First-principles data

## a regular As-As bond with added 2 H near the interface of Al2O3 on As-terminated In0.5Ga0.5As(001), 1.2 Å into the In0.5Ga0.5As from interface 1, the upper As-terminated (001) face of In0.5Ga0.5As against Al2O3
TASK results
remark: one site in one model; a metastable level in HSE06; includes a wider rearrangement of the stack; the same calculation in HSE06 missed its lab check
E(+2/+1) − EV, with EV of In0.5Ga0.5As: 0.61 eV